Ba₃Au₄Se₄F₂ [Fmmm] was studied in r2SCAN+rVV10, where its atomic volume equals 24 Å3/atom.